## the gas-phase dissociation CdS → Cd + S
PBE0-D3(BJ)//ωB97X-D3(BJ) results
remark: not checked against measurements
D_0: 1.07 eV

## (001)-oriented polar orthorhombic Hf₀.₅Zr₀.₅O₂ (space group Pca2_1) between short-circuited titanium-terminated TiN(111) electrodes, 6 cation planes thick, ordered alloy, rock-salt TiN strained to fit the film, abrupt single-domain model, polarization counted from cubic fluorite, at the interface that the polarization points toward
r2SCAN+rVV10 results
remark: not checked against measurements; the film became distorted at an interface; the film reconstructed here
interfacial O–Ti contact density (O in the film, Ti in the electrode): 22.7 per nm²
minimum distance between O in the film and Ti in the electrode: 2.08 Å
mean contact distance between the film's oxygen and the electrode's titanium atoms: 2.18 Å
interfacial Hf–Ti contact density (Hf in the film, Ti in the electrode): 12.6 per nm²
minimum distance between Hf in the film and Ti in the electrode: 2.86 Å
mean contact distance between the film's hafnium and the electrode's titanium atoms: 3.27 Å

## Mo (molybdenum) (Im3̄m, No. 229), free-standing 0.75 nm diameter [100] nanowire, 9 atoms/cell
PBEsol on rescaled r2SCAN geometries results
remark: this method missed its lab check on elements' work functions
work function Φ: 4.07 eV

## reaction Mo((CH3)3CN)2* → Mo(CH3C(CH2)(CH3)N)((CH3)3CN)* + H* on Si-terminated tetragonal MoSi2(112)
r2SCAN+rVV10//rev-vdW-DF2 results
remark: the same calculation in rev-vdW-DF2 missed its lab check
activation energy from the adsorbed reactant: 1.89 eV

## a-GaZnO (Ga:Zn = 2:1), O atom (bonded to 2 Ga and 1 Zn; 3.55 Å from the defect) at an O vacancy (charge +2; the missing O was bonded to 3 Ga; nearest metals Ga at 2.0 Å, Ga at 2.2 Å, Ga at 2.4 Å, Zn at 3.1 Å and Ga at 3.1 Å)
HSE06 on r2SCAN geometries results
remark: such values missed their lab check; a learned potential made the glass
¹⁷O quadrupole coupling C_Q (eQV_zz/h): 6.17 MHz

## Si (silicon) (Fd3̄m, No. 227), ordered alloy with B on 1 of 32 Si sites, neutral Si₃₁B supercell, space group I4̄3m, uniaxial tension along [111], all other stress components relaxed
r2SCAN results
volume strain ε_V in tension at ε = 15%: 11.0 %
volume strain ε_V in tension at ε = 16.2%: 12.2 %
volume strain ε_V in tension at ε = 16.9%: 12.8 %

## ethanol adsorbed on clean Rh(111), non-dissociative adsorption, θ = 1.01 nm⁻²
r2SCAN+rVV10 results
remark: this method missed its lab check
E_slab+ads − E_slab − E_ads,free: -0.94 eV

## a-GaZnO (Ga:Zn = 1:2), O atom (bonded to 3 Zn; to 4 Zn without the defect; 2.88 Å from the defect) at interstitial H (charge +1; as a hydroxyl; nearest metals Zn at 2.3 Å, Zn at 2.4 Å, Ga at 2.5 Å, Zn at 2.5 Å and Zn at 2.6 Å)
LAK on r2SCAN geometries results
remark: such values missed their lab check; a learned potential made the glass
¹⁷O quadrupole coupling C_Q (eQV_zz/h): 3.62 MHz

## layered hexagonal (held flat) ZnO with Mg on 66.7% of the cation sites, clamped to the wurtzite phase's (0001) plane at 0% biaxial strain, one quasi-random Mg32Zn16O48 cell
r2SCAN results
remark: the same calculation in HSE06 missed its lab check
calculated E_gap (counting any defect levels): 3.15 eV

## gas-phase dissociation i-C3F7OCH3⁺ → CH3OC(CF3)2⁺ + F, parent molecule: heptafluoroisopropyl methyl ether
ωB97M-V//ωB97X-D3(BJ) results
remark: not checked against measurements
energy change on dissociation at 0 K: 1.97 eV

## In-Ga-Zn oxide (amorphous, 3:1:1 metal atomic ratio), O atom (bonded to 2 In, 1 Ga and 1 Zn; 2.50 Å from the defect) at an O vacancy (charge 0; the missing O was bonded to 2 In and 2 Zn; nearest metals In at 1.7 Å, Zn at 2.1 Å, In at 2.2 Å, Zn at 2.6 Å and Ga at 3.2 Å)
LAK on r2SCAN geometries results
remark: such values missed their lab check; a learned potential made the glass
¹⁷O quadrupole coupling C_Q (eQV_zz/h): 3.92 MHz

## H₂Se/hydroxylated α-Al₂O₃(0001), bridging OH density 15.3 nm⁻², non-dissociative adsorption, θ = 0.73 nm⁻²
rev-vdW-DF2//r2SCAN+rVV10 results
remark: not checked against measurements
E_slab+ads − E_slab − E_ads,free: -0.41 eV

## transition state for the abstraction channel leading to Al(CH₃)₂ + H₂O in the gas-phase reaction of AlH(CH₃)₂ with OH, on the doublet surface
ωB97X-D3(BJ) results
d(Al–H) of the breaking bond: 1.85 Å
Mayer bond order of the breaking Al–H bond: 0.57
bond-forming O···H distance: 1.22 Å
Mayer bond index for the forming O-H bond: 0.43

## the aqueous half-reaction [VOCl(OH)(H2O)3]⁺ + H⁺ + e⁻ ⇌ [VOCl(H2O)4]⁺
ωB97M-V/SMD//B3LYP-D4 with 12 explicit outer waters results
remark: the method's mean absolute error on like measurements is 0.19 V
E⁰ vs. standard hydrogen electrode: 1.58 V

## the aqueous cleavage of the Si-Ge bond of Si(GeH3)3-GeH3 (a cluster model of SiGe) by HF2⁻, 3 further explicit waters, etchant at 1 mol/L, associative path
r2SCAN-D4/SMD//B3LYP-D4 results
remark: this method missed its lab check; ωB97M-V's barriers for Ge and SiGe are far above those from measured etch rates
overall free-energy barrier ΔG‡ (25 °C, largest climb from the reactants or any earlier minimum): 104.4 kJ/mol
common logarithm of the transition-state theory (TST) rate per bond per second in 1 molar etchant at 25 °C: -5.5

## NH-terminated TiN(111) (a full NH monolayer on the sites of the next N layer), reaction N-H* + SiMe3(NMe2) → N-SiMe3* + HNMe2 (SiMe3(NMe2) = (dimethylamino)trimethylsilane), 0.93 nm² surface unit cell, gas-phase pressure of 10 Pa
transition-state theory on rev-vdW-DF2//r2SCAN+rVV10 results
remark: this method missed its lab check on sticking probabilities
Arrhenius activation energy referenced to the adsorbed state at 250 °C: 2.56 eV
log10 of the surface reaction rate constant relative to the adsorbed state, k in s⁻¹, T = 250 °C: -15.4
common logarithm of the rate coefficient for the reverse process (per second) at 250 °C: -15.1
log10 of the probability of reaction per gas-surface collision at 250 °C: -28.5

## a-GaZnO (Ga:Zn = 5:1), O atom (bonded to 4 Ga; 3.31 Å from the defect) at an O vacancy (charge 0; the missing O was bonded to 2 Ga and 2 Zn; nearest metals Ga at 1.5 Å, Ga at 1.7 Å, Zn at 2.5 Å, Zn at 2.6 Å and Ga at 3.3 Å)
HSE06 on r2SCAN geometries results
remark: such values missed their lab check; a learned potential made the glass
¹⁷O quadrupole coupling C_Q (eQV_zz/h): -2.87 MHz

## (0001)-oriented crystalline SiO₂ (α-quartz) with 9.7 geminal surface hydroxyls per nm², O atom (bonded to O and Si of the surface) of reacted atomic O (turned into HO2 (with OH from the slab, on Si)), coverage 0.70 × 10¹⁴ cm⁻²
PBEsol ΔSCF on r2SCAN+rVV10 geometries results
remark: not checked against measurements; other products may be lower; less sure, as electrons probably drifted into a level that the hole pulls down
O 1s core-level shift with respect to O bound to 2 H atoms in gaseous H₂O: -0.71 eV

## interstitial O in a stack of orthorhombic Hf0.5Zr0.5O2 between W(001) electrodes with 6.0 more O per nm², site: outer electrode plane at interface 2, sheet concentration: 7.5×10¹³/cm²
r2SCAN results
remark: one site in one model
shortest bond length of the O atom, to W: 1.95 Å
net Bader charge of the O atom: -1.25 e

## the reaction cyclo[C(CH(CH3)2)CH2CH2C(CH3)CHCH]* → cyclo[C(CH(CH3)2)CHCH2C(CH3)CHCH]* + H* on Ru(0001)
RPBE//rev-vdW-DF2 results
remark: not checked against measurements
ΔE_rxn (species adsorbed separately): -0.68 eV

## Si vacancy near the interface of SiO2 on the polar faces of 4H-SiC (model 4), interface 2: SiO₂ on C-face 4H-SiC(0001̄), depth in SiC: 3.8 Å, nearest neighbors of site: 4 C
HISS results
remark: one site in one model; shallow levels aren't counted; the defect moves or rebonds away from this site
trap charge state in equilibrium with E_F at E_v of 4H-SiC: 2 e
stable charge state at the CBM of 4H-SiC: -3 e

## Si-terminated IrSi(011) surface with one Si atom at 4.5 Å depth replaced by W, b < a < c setting
BEEF-vdW on rescaled rev-vdW-DF2 geometries results
remark: the same calculation in rev-vdW-DF2 missed its lab check on pure metals; a whole plane shifted sideways, so it may depend on the slab's size
E_sub (W replacing Si, solid W and Si as references): 2.28 eV

## CH₃NH₂* dissociation into CH₂NH₂* + H* on ScSi(010) (Sc/Si termination, c < a < b setting)
harmonic transition-state theory on RPBE//rev-vdW-DF2 results
remark: the program warned about an electronic state
log10 k_fwd (s⁻¹) at 200 °C: -1.3
log10 k_fwd (s⁻¹) at 300 °C: 1.0
log10 k_fwd (s⁻¹) at 400 °C: 2.6

## non-crystalline Si₃N₄ with 4.3 surface NH₂ and 4.3 surface NH per square nanometer, reaction Ru(PhEt)(Et-chd) → Ru(PhEt)* + Et-chd (Ru(PhEt)(Et-chd) = (1-ethyl-1,4-cyclohexadiene)(ethylbenzene)ruthenium) at a full inhibitor layer of butanal (bound by butanal → C4H8O*; 0.9 per nm²), in-plane cell area 1.16 nm²
r2SCAN+rVV10 results
remark: not checked against measurements; its edge-sharing tetrahedra may be unusually reactive; one patch of a glass that a learned potential made; the slab has a lower form
E(separated products) − E(separated reactants): 1.93 eV